Calculated properties

(010) slab in vacuum with 7 cation layers cleaved from bulk θ-Al₂O₃ (space group C2/m), indices defined for lattice constants 11.8, 2.9, 5.6 Å, nothing adsorbed
functional: r²SCAN+rVV10
remark: this method missed its lab check
change from the bulk in the spacing between cation layers 1 and 2 (counted from the surface, mean of both faces): 13.7 %
change from the bulk in the spacing between cation layers 2 and 3 (counted from the surface, mean of both faces): -3.0 %
change from the bulk in the spacing between cation layers 3 and 4 (counted from the surface, mean of both faces): 1.0 %

free-standing (011) slab of monoclinic (P21/c) Hf₀.₅Zr₀.₅O₂ with 8 cation layers, alternating Hf/Zr layers, 1 substitution(s) of 2 Cl for one O per 38 Å² cell on each side
functional: r²SCAN+rVV10
remark: not checked against measurements
change from the bulk in the spacing between cation layers 1 and 2 (counted from the face with the higher vacuum level): -4.1 %
change from the bulk in the spacing between cation layers 2 and 3 (counted from the face with the higher vacuum level): 0.9 %
change from the bulk in the spacing between cation layers 3 and 4 (counted from the face with the higher vacuum level): -0.5 %
change from the bulk in the spacing between cation layers 4 and 5 (counted from the face with the higher vacuum level): 0.8 %
change from the bulk in the spacing between cation layers 5 and 6 (counted from the face with the higher vacuum level): -0.3 %
change from the bulk in the spacing between cation layers 6 and 7 (counted from the face with the higher vacuum level): 0.7 %

a free-standing (10-10) film of 8 cation layers cut from hexagonal (P-3m1) La2O3, indexed on a 3.9 × 3.9 × 6.1 Å cell, bare
functional: r²SCAN+rVV10
remark: this method missed its lab check
change from the bulk in the spacing between cation layers 1 and 2 (counted from the face with the higher vacuum level): -1.6 %
change from the bulk in the spacing between cation layers 2 and 3 (counted from the face with the higher vacuum level): 1.1 %
change from the bulk in the spacing between cation layers 3 and 4 (counted from the face with the higher vacuum level): 0.0 %
change from the bulk in the spacing between cation layers 4 and 5 (counted from the face with the higher vacuum level): 0.2 %
change from the bulk in the spacing between cation layers 5 and 6 (counted from the face with the higher vacuum level): 0.0 %
change from the bulk in the spacing between cation layers 6 and 7 (counted from the face with the higher vacuum level): 1.1 %

free-standing α-PbO₂-type (Pbcn) TiO₂(001) slab with 6 cation layers, Miller indices referred to a 4.5 × 5.5 × 4.9 Å cell, 2×1 surface cell, 5 H₂O adsorbed per 50 Å² cell on each surface
functional: r²SCAN+rVV10
remark: not checked against measurements
change from the bulk in the spacing between cation layers 1 and 2 (counted from the surface, mean of both faces): 0.2 %
change from the bulk in the spacing between cation layers 2 and 3 (counted from the surface, mean of both faces): 0.3 %
change from the bulk in the spacing between cation layers 3 and 4 (counted from the surface, mean of both faces): -0.3 %

free-standing (101) slab of polar orthorhombic (Pca21) ZrO₂ with 6 cation layers, polar c axis, 1 O²⁻ moved from the negative face to the positive face per 1×2 surface supercell of 74 Å²
functional: r²SCAN+rVV10
remark: not checked against measurements
change from the bulk in the spacing between cation layers 1 and 2 (counted from the polarization's positive face): -11.9 %
change from the bulk in the spacing between cation layers 2 and 3 (counted from the polarization's positive face): 4.6 %
change from the bulk in the spacing between cation layers 3 and 4 (counted from the polarization's positive face): -2.5 %
change from the bulk in the spacing between cation layers 4 and 5 (counted from the polarization's positive face): 1.7 %
change from the bulk in the spacing between cation layers 5 and 6 (counted from the polarization's positive face): -6.8 %

free-standing (111) slab of polar orthorhombic (Pca21) HfO₂ with 2 cation layers, polar axis ∥ c, surface O-to-F exchange (2 F per O) at a coverage of 4 exchanged O per 45 Å² on each face
functional: r²SCAN+rVV10
remark: not checked against measurements; it may have no barrier to the lower form; only metastable
change from the bulk in the spacing between cation layers 1 and 2 (counted from the polarization's positive face): 5.6 %

a free-standing (100) film of 6 cation layers cut from body-centred tetragonal (P42/mnm) AlN, indexed on a 5.3 × 5.3 × 3.1 Å cell, 2×1 cell, with 2 HF taken up on each face per 33 Å² cell
functional: r²SCAN+rVV10
remark: not checked against measurements
change from the bulk in the spacing between cation layers 1 and 2 (counted from the surface, mean of both faces): 1.7 %
change from the bulk in the spacing between cation layers 2 and 3 (counted from the surface, mean of both faces): 0.5 %
change from the bulk in the spacing between cation layers 3 and 4 (counted from the surface, mean of both faces): 0.3 %